Compound, Symmetry, System, Functional, Remark, Vacuum work function [eV], observed
tungsten disilicide (001) surface, #139, "outer planes as cut: W/Si/Si/W at depths of 0.0/1.3/2.6/3.9 Å, axes: 3.2 × 3.2 × 7.9 Å", r2SCAN+rVV10//rev-vdW-DF2, not checked against measurements, 4.47, WSi2 (I4/mmm): work function = 4.7 eV (300 K)
ruthenium aluminide (401) surface, #221, "unreconstructed, vicinal to Al-ended (100), second lowest-energy edge termination in PBEsol at midway chemical potentials, whose least coordinated atom is Al with 8 neighbours, with 0.5 fewer Al atoms per period than the crystal and its terraces would have", PBEsol, not checked against measurements, 3.87, -
Rh(111) under 3% of biaxial tension, -, -, RPBE, -, 4.87, -
Mo3Al (110) surface, #223, outer planes as cut: Mo2/Al2/Mo2/Mo2 at depths of 0.0/0.9/1.8/2.6 Å, r2SCAN+rVV10//rev-vdW-DF2, not checked against measurements, 3.95, -
Ni2Al3 (10-11) surface, #164, "outer planes as cut: Ni/Ni/Al/Al2 at depths of 0.0/0.1/1.4/1.5 Å, axes: 4.0 × 4.0 × 4.9 Å", RPBE//rev-vdW-DF2, not checked against measurements, 4.20, -
platinum silicide (111) surface, #62, "outer planes as cut: Pt/Si/Pt/Si2 at depths of 0.0/0.8/1.1/1.2 Å, axes: 5.7 × 3.6 × 6.0 Å", rev-vdW-DF2, not checked against measurements, 5.23, PtSi (Pnma): work function = 5.4 eV (300 K)
molybdenum disilicide (103) surface, #139, axes: 3.2 × 3.2 × 7.9 Å, optB88-vdW//rev-vdW-DF2, not checked against measurements, 4.77, MoSi2 (I4/mmm): work function = 4.73 eV
Ru(0001) with a 1 ML pseudomorphic Mo cap, -, -, r2SCAN+rVV10, the added element's arrangement is assumed, 5.16, -